Langmuir–Hinshelwood step cyclo[CCCH2CH2CHCHCH2CH](a) + O(a) → cyclo[CCCH2CH2CCHCH2CH](a) + OH(a) over Rh(211) / harmonic transition-state theory on rev-vdW-DF2 (remark: this method missed its lab check on barriers) / log10(kf/s⁻¹) at 200 °C, per site at unit coverages -3.1 / log10(kf/s⁻¹) at 300 °C, per site at unit coverages -0.2 / log10(kf/s⁻¹) at 400 °C, per site at unit coverages 1.8 / log10 of the backward rate constant in site⁻¹ s⁻¹ at 300 °C and unit coverages 0.8
CHC(ads) → CH(ads) + C(ads) on mixed-terminated (Al/Ni) NiAl(110) / harmonic transition-state theory on RPBE//rev-vdW-DF2 (remark: the saddle has no imaginary mode on a rigid slab) / log10(kf/s⁻¹) at 200 °C -2.8 / log10(kf/s⁻¹) at 300 °C -0.1 / log10(kf/s⁻¹) at 400 °C 1.8 / log10 of the backward rate constant in site⁻¹ s⁻¹ at 300 °C and unit coverages 2.8
decomposition of surface-bound CHCHCHCCH to surface-bound CHCHCH and CHC on aluminum-terminated RuAl(100) / harmonic transition-state theory on r2SCAN+rVV10//rev-vdW-DF2 (remark: the same calculation in rev-vdW-DF2 missed its lab check on barriers) / log10(kf/s⁻¹) at 200 °C -2.5 / log10(kf/s⁻¹) at 300 °C 0.4 / log10(kf/s⁻¹) at 400 °C 2.4 / log10 of the backward rate constant in site⁻¹ s⁻¹ at 300 °C and unit coverages 5.6
the reaction CHC* → C2* + H* on Mo(321) / harmonic transition-state theory on r2SCAN+rVV10//rev-vdW-DF2 (remark: the same calculation in rev-vdW-DF2 missed its lab check on barriers) / log10(kf/s⁻¹) at 200 °C 6.5 / log10(kf/s⁻¹) at 300 °C 7.7 / log10(kf/s⁻¹) at 400 °C 8.5 / log10 of the backward rate constant in site⁻¹ s⁻¹ at 300 °C and unit coverages 3.9
decomposition of adsorbed CH3OH to adsorbed CH3 and adsorbed OH on Al/Ir-terminated IrAl(110) / harmonic transition-state theory on rev-vdW-DF2 (remark: this method missed its lab check on barriers) / log10(kf/s⁻¹) at 200 °C -2.0 / log10(kf/s⁻¹) at 300 °C 0.8 / log10(kf/s⁻¹) at 400 °C 2.7 / log10 of the backward rate constant in site⁻¹ s⁻¹ at 300 °C and unit coverages -5.2 / log10 of the fraction of gas-phase collisions with the surface that lead to reaction at 300 °C -9.0
Br atom transfer from adsorbed SiHBr3 to the Si-terminated Mo3Si(110) surface, leaving SiHBr2* / harmonic transition-state theory on rev-vdW-DF2 (remark: this method missed its lab check on barriers; it probably has a faster way to split; DFT didn't follow the whole path) / log10(kf/s⁻¹) at 200 °C 12.3 / log10(kf/s⁻¹) at 300 °C 12.3 / log10(kf/s⁻¹) at 400 °C 12.3 / log10 of the backward rate constant in site⁻¹ s⁻¹ at 300 °C and unit coverages 0.0 / log10 of the fraction of gas-phase collisions with the surface that lead to reaction at 300 °C -0.1
SiH2N(CH3)2* → N(CH3)2* + SiH2* on W(110) / harmonic transition-state theory on RPBE//rev-vdW-DF2 / log10(kf/s⁻¹) at 200 °C 10.5 / log10(kf/s⁻¹) at 300 °C 11.1 / log10(kf/s⁻¹) at 400 °C 11.5 / log10 of the backward rate constant in site⁻¹ s⁻¹ at 300 °C and unit coverages 7.1
the reaction CH3CH* + O* → CH2CH* + OH* on Pt(111) / harmonic transition-state theory on RPBE//rev-vdW-DF2 / log10(kf/s⁻¹) at 200 °C, per site at unit coverages 1.8 / log10(kf/s⁻¹) at 300 °C, per site at unit coverages 3.8 / log10(kf/s⁻¹) at 400 °C, per site at unit coverages 5.2 / log10 of the backward rate constant in site⁻¹ s⁻¹ at 300 °C and unit coverages 2.9
Ir(CO)4* → Ir(CO)3* + CO* on Ir(111) / harmonic transition-state theory on rev-vdW-DF2 (remark: this method missed its lab check on barriers; a ligand is bound by another atom than usual) / log10(kf/s⁻¹) at 200 °C 12.2 / log10(kf/s⁻¹) at 300 °C 12.4 / log10(kf/s⁻¹) at 400 °C 12.5
reaction cyclo[CH(SiCl3)CHCHCHCH]* → (Cp)* + SiCl3* on Si-terminated NiSi2(111) / harmonic transition-state theory on r2SCAN+rVV10//rev-vdW-DF2 (remark: the same calculation in rev-vdW-DF2 missed its lab check on barriers) / log10(kf/s⁻¹) at 200 °C -3.1 / log10(kf/s⁻¹) at 300 °C -0.2 / log10(kf/s⁻¹) at 400 °C 1.9 / log10 of the backward rate constant in site⁻¹ s⁻¹ at 300 °C and unit coverages -2.7 / log10 of the fraction of gas-phase collisions with the surface that lead to reaction at 300 °C -5.3
bond cleavage in SiH4* giving SiH3* + H* on Si-terminated C54-TiSi2(111) after preadsorption of 10.3 Cl atoms nm⁻², cell cross-section 1.36 nm^2 / harmonic transition-state theory on optB88-vdW//rev-vdW-DF2 (remark: the same calculation in rev-vdW-DF2 missed its lab check on clean surfaces' barriers; the surface itself rearranges; the layer rearranges into a lower form than its reference; the layer has a lower arrangement that the search missed; counts from the reactant's rearranged layer; the top may be too high, as its layer is in a higher form than the reactant's; may include a further rebuilding of the surface) / log10(kf/s⁻¹) at 200 °C -1.8 / log10(kf/s⁻¹) at 300 °C 0.3 / log10(kf/s⁻¹) at 400 °C 1.8
MoO2Br_ads → MoOBr_ads + O_ads on silicon-terminated tetragonal MoSi2(112) / harmonic transition-state theory on rev-vdW-DF2 (remark: this method missed its lab check on barriers; the surface itself rearranges) / log10(kf/s⁻¹) at 200 °C 2.3 / log10(kf/s⁻¹) at 300 °C 4.1 / log10(kf/s⁻¹) at 400 °C 5.4